{"formula": "the gas-phase reaction Sn(NH2)3(NMe2) → Sn(NH2)2(NMe2) + NH2", "xc": "CCSD(T)//PBE0-D3(BJ)", "remark": "not checked against measurements", "bond-breaking enthalpy at 298 K [kJ mol⁻¹]": 303.4}
{"formula": "amorphous phase of In-Ga-Zn-O with 3:1:2 cation stoichiometry", "case": "O atom (of a hydroxyl; neighbours Zn at 2.05 Å (which has 4 O), In at 2.39 Å (4 O), In at 2.64 Å (6 O); H at 0.977 Å; 0.98 Å from the defect) at interstitial H (charge -1; as a hydroxyl; nearest metals Zn at 2.3 Å, Zn at 2.5 Å, In at 2.6 Å, In at 2.6 Å and In at 2.9 Å)", "xc": "LAK ΔSCF on r²SCAN geometries", "remark": "a learned potential made the glass; it may ionize in a larger cell; metals trap two of the electrons, and in HSE06 such forms are almost never as stable as charge +1; without the cell's charged background, about 0.2 eV higher per unit of positive charge", "O 1s chemical shift in binding energy, referenced to the average of all O sites in the defect-free film [eV]": 0.92}
{"formula": "hydroxyl-covered monoclinic HfO2(-111) with OH densities of 2.3 nm⁻² (terminal) and 2.3 nm⁻² (bridging)", "case": "F atom (bonded to Hf of the surface; accepting an H bond from O) of reacted NF3 (split into FN (on O) and 2 × F (on Hf)), coverage 0.76 × 10¹⁴ cm⁻²", "xc": "r²SCAN ΔSCF on r²SCAN+rVV10 geometries", "remark": "its lab check passed, but had no case like this; other products may be lower", "F 1s core-level binding energy (CLBE, from the surface's pre-adsorption vacuum level, aligned to one measured peak) [eV]": 688.62}
{"formula": "tetragonal P42/nmc phase of ZrO2 with Al (6.25% of cation sites) and Gd (6.25% of cation sites), charge-balanced by vacancies on 3.12% of the O sublattice", "case": "zero stress, one Zr28Al2Gd2O62 special quasirandom structure (SQS)", "xc": "HSE06 on r²SCAN+rVV10 geometries", "remark": "not checked against measurements; 4f levels left out", "calculated band-gap energy (counting any defect levels) [eV]": 5.5}
{"formula": "dissociation step *B2 → 2 *B on the (111) facet of NiSi terminated by both Ni and Si", "xc": "RPBE//rev-vdW-DF2", "remark": "the saddle has no imaginary mode on a rigid slab; the barrier may be too low, as DFT didn't follow the whole path", "forward activation barrier from the adsorbed reactant [eV]": 0.46}
{"formula": "t-phase HfO2 (P42/nmc) with 3.12% Mg (cation-site basis) and 1.56% compensating O vacancies (O-site basis)", "case": "coherent with the (111) plane of the polar phase at +3% biaxial strain, in its own most stable orientation, one SQS supercell (Hf31MgO63)", "xc": "DFT (PBEsol)", "remark": "the same calculation in r2SCAN+rVV10 missed its lab check; the tetragonal cell is distorted, and is tetragonal only on average", "ε_r^S (static, mean)": 41.0, "static permittivity normal to the film at fixed strain, with its fourfold axis at about 55° to the film's normal": 24.4, "minimum principal value of the static relative permittivity tensor at fixed strain": 18.1, "intermediate principal static dielectric constant (strain-clamped)": 25.7, "largest principal low-frequency dielectric constant, clamped (fixed strain)": 79.1}
{"formula": "the transition state of the gas-phase reaction RuCp2 + Si(OH)4 → Ru(OSi(OH)3)Cp + CpH", "case": "singlet path; second reactant: a molecular model of a silanol, in a model with no Si-H; surface modeled: silica", "xc": "ωB97X-D3(BJ)", "interatomic distance R(H-C) of the incipient bond [Å]": 1.31, "Mayer bond order (MBO) of the H–C bond being formed": 0.57}
{"formula": "wurtzite gallium(III) nitride", "case": "V(Ga)-Mn(Ga) pair, M_tot = 1 μ_B at q = +2, M_tot = 2 μ_B at q = +1", "xc": "DFT (r2SCAN)", "remark": "the spin is unsure; may be a broken-symmetry spin state; such values missed their lab check", "0 K emission peak width (FWHM) for capture of a CBM electron by the +2 charge state [eV]": 0.32}
{"formula": "Al-terminated Al3Ta(110) with an adsorbed Cl atom", "xc": "optB88-vdW//rev-vdW-DF2", "remark": "the same calculation in rev-vdW-DF2 missed its lab check on binding energies", "adsorption Gibbs free energy ΔG_ads(T, p) at T = 200 °C and p = 10 Pa, harmonic approximation [eV]": -2.92, "adsorption Gibbs free energy ΔG_ads(T, p) at T = 300 °C and p = 10 Pa, harmonic approximation [eV]": -2.72, "adsorption Gibbs free energy ΔG_ads(T, p) at T = 400 °C and p = 10 Pa, harmonic approximation [eV]": -2.52}
{"formula": "gas-phase reaction SiBr(NMe2)3 → SiBr(NMe2)2 + NMe2", "xc": "ωB97M(2)//PBE0-D3(BJ)", "remark": "not checked against measurements", "bond-breaking enthalpy at 298 K [kJ mol⁻¹]": 412.3}
{"formula": "gaseous Ir(O2CH)2⁺", "case": "triplet, cation of: bis(formato)iridium", "xc": "r²SCAN-D4//ωB97X-D3(BJ)", "remark": "the singlet is spin-contaminated, so the true gap is probably about twice this", "electronic energy of the singlet state with respect to the triplet state [eV]": 0.20}
{"formula": "amorphous Al2O3 surface with OH at an areal density of 7.2 nm⁻²", "case": "C atom (bonded to H, C and N; 2.2 Å above the adsorbate-free surface's top heavy atom) of intact adsorbed imidazole, coverage 0.90 × 10¹⁴ cm⁻²", "xc": "r²SCAN ΔSCF on r²SCAN+rVV10 geometries", "remark": "one small patch, and a learned potential made the glass; the surface is metastable, as it has a lower form", "C 1s core-level binding energy (CLBE, from the surface's pre-adsorption vacuum level, aligned to one measured peak) [eV]": 291.90}
{"formula": "decomposition of CH3CHCH3* into CH3CCH3* and H* over Si/Ti-terminated TiSi2(131) in the C54 phase (lattice constants ordered a < b < c)", "xc": "rev-vdW-DF2", "remark": "not checked against measurements", "ΔE of reaction with adsorbates at infinite separation [eV]": 0.20}
{"formula": "Σ29 (423)[11-2] symmetric tilt grain boundary in fcc Al", "xc": "DFT (r2SCAN)", "remark": "this method missed its lab check", "E_GB [J m⁻²]": 0.658, "area-normalized excess volume [Å]": 0.38}
{"formula": "gas-phase dissociation Al(CH2SiMe3)Cl2 → AlCl2 + CH2SiMe3", "xc": "B2GP-PLYP-D3(BJ)//ωB97X-D3(BJ)", "remark": "not checked against measurements", "bond dissociation energy (BDE) at 0 K [eV]": 3.62}
{"formula": "TiO2:Ge (rutile, 1 Ge_Ti in 8 f.u.)", "case": "(101) epi layer, fully strained to SnO2, sp. gr. P1, a, b, c directions of the ideal rutile cell", "xc": "r²SCAN+rVV10", "remark": "not checked against measurements; undoped rutile TiO2 comes out much too soft; includes local shifts around the defects", "average Ti polar off-centering along a [Å]": 0.063, "site-averaged Ti polar displacement δ_b [Å]": 0.065, "mean polar displacement Δ_Ti along c [Å]": 0.042}